First-principles data

We ran r2SCAN+rVV10 on interstitial H near the interface of amorphous Al2O3 on SnO(001) (5.3 Å into SnO from interface 2, bonded to 1 O in charge state +1 and to 2 Sn in charge state -1) (remark: one site in one model; shallow levels aren't counted) and found that its stable charge state for EF from EV to EC in SnO is 1 e.